Crystal & System & Method & Remark & Result \\
\hline
hydrogenated amorphous silicon-carbon alloy (a-SiC:H) with 42 at.% H (model composition Si40C44H60) & reaction Si-Si + H2 → Si-H + H-Si of one molecule with one Si-Si bond, at one 2.29 Å bond picked for a low transition state, with the attacked Si bonded to 2 C and 2 Si, and the leaving Si to 1 H, 2 C and 1 Si at angles of 94°, 107° and 116° to the bond & r²SCAN+rVV10 & this method missed its lab check on reaction energies; the glass is a bond-switching model; other bonds change too & energy of reaction from the separated gas molecule and glass, negative when energetically favored 0.05 eV \\
the reaction Ru(CH3CH(CH2)CH3)F4* → RuF4* + CH3CH(CH2)CH3* on Al-terminated RuAl(100) & - & r²SCAN+rVV10//rev-vdW-DF2 & this method puts whole depositions too far uphill & surface reaction energy ΔE, each adsorbate in its own cell -0.20 eV \\
methylated a-SiO2 slab modeling SiOCH, bearing 2.8 Si-CH3 groups and 1.4 OH groups per nm² & reaction O-[C3H9Si]* + Si2Cl6 → O-Si(SiCl3)Cl2* + [C3H9Si]Cl at a full inhibitor layer of (dimethylamino)trimethylsilane (bound by SiMe3(NMe2) + H* → SiC3H9* + C2H7N; 0.7 per nm²), 1.45 nm² of surface per supercell & ωB97M-V//r²SCAN+rVV10 & not checked against measurements; one patch of a glass that a learned potential made; the slab may have a lower form & energy of the adsorbed products relative to the separated reactants -0.74 eV; overall energy change of reaction from isolated reactants to isolated products -0.38 eV \\
clean W(110) & reaction TiCl4 → TiCl3* + Cl* (dissociative adsorption), slab model with a 1.13 nm² lateral cell & rev-vdW-DF2//r²SCAN+rVV10 & not checked against measurements & energy of reaction from isolated reactants to product, at the best site identified -3.35 eV \\
otherwise clean Si0.5Ge0.5(001)-(2×1) strained to the Si lattice constant (−2.0%) & reaction PH2* → PH* + H* (decomposition of an adsorbed fragment; the group's H moves to a surface Si atom that is two bonds from its site, and its P atom bonds to a surface Ge atom that is two bonds from its site) at the two atoms of one dimer (Si-PH2 and Si-H), slab model with a 2.36 nm² lateral cell & HSE06-D3(BJ)//r²SCAN+rVV10 & not checked against measurements; a state with two lone dangling bonds may have a lower, spin-polarized form; one random arrangement of the alloy; the reference surface relaxed to a lower form & reaction energy (ΔE_rxn) 0.24 eV \\
amorphous Si3N4 with 4.3 NH2 and 4.3 NH per nm² & reaction [CH3O3S]* + Hf(NMe2)4 → NMe2* + [CH3O3S]Hf(NMe2)3 (Hf(NMe2)4 = tetrakis(dimethylamido)hafnium) at a full inhibitor layer of methanesulfonic acid (bound by MeSO3H + NH2* → CH3SO3* + NH3; 3.4 per nm²), less one molecule per cell,, 1.16 nm² cell & r²SCAN+rVV10 & not checked against measurements; its edge-sharing tetrahedra may be unusually reactive; one patch of a glass that a learned potential made; the separated products may be too high; the slab has a lower form & overall energy change of reaction from isolated reactants to isolated products -0.64 eV \\
the reaction CH3NCH2* → CH3NCH* + H* on Mo(321) & - & RPBE//rev-vdW-DF2 & not checked against measurements & surface reaction energy ΔE, each adsorbate in its own cell -0.41 eV \\
reaction Al(EtCp)Cl* → AlCl* + (EtCp)* on Al/Ir-terminated IrAl(110) & - & RPBE//rev-vdW-DF2 & this method puts whole depositions too far uphill & surface reaction energy ΔE, each adsorbate in its own cell -0.08 eV \\
surface reaction SiHCl_ads → SiH_ads + Cl_ads on single-crystal Ir(111) & - & optB88-vdW//rev-vdW-DF2 & not checked against measurements & surface reaction energy ΔE, each adsorbate in its own cell -0.15 eV \\
borosilicate glass with a 4:15 molar ratio of boron to silicon (model composition Si30B8O72) & reaction B-O + H2O → B-OH + H-O of one molecule with one B-O bond, site selected for a low-lying product state, B–O distance 1.37 Å, first shell of 3 O for the attacked B and 2 B for the leaving O, B–O–B = 130° & r²SCAN on r²SCAN+rVV10 geometries & the same calculation in r2SCAN+rVV10 missed its lab check on reaction energies; the glass is a bond-switching model & energy of reaction from the separated gas molecule and glass, negative when energetically favored -0.71 eV \\
CuO(a) → Cu(a) + O(a) dissociation step on the Cu(111) facet & - & optB88-vdW//rev-vdW-DF2 & this method puts whole depositions too far uphill & surface reaction energy ΔE, each adsorbate in its own cell -0.12 eV \\
the reaction Co(Me-amd)* + H* → Co* + HMe-amd* on Si-terminated CoSi2(111) & HMe-amd: N,N'-dimethylacetamidine, Me-amd: N,N'-dimethylacetamidinate & optB88-vdW//rev-vdW-DF2 & this method puts whole depositions too far uphill & surface reaction energy ΔE, each adsorbate in its own cell 0.69 eV \\